| Formula | Space group | Case | Method | Bader charge of Te (on the site nearest the fault plane) [e] | Shortest Te-Si distance (on the site nearest the fault plane) [Å] | Displacement of Te off its site (on the site nearest the fault plane) [Å] | Bader charge of Te (far from the fault) [e] | Shortest Te-Si distance (far from the fault) [Å] | Displacement of Te off its site (far from the fault) [Å] |
|---|---|---|---|---|---|---|---|---|---|
| Si | No. 194 | Si-site Te substitution at the I3 (T2) fault lying in the (0001) plane, charge 0 | r2SCAN (VASP) | -0.5 | 2.650 | 0.02 | -0.5 | 2.640 | 0.05 |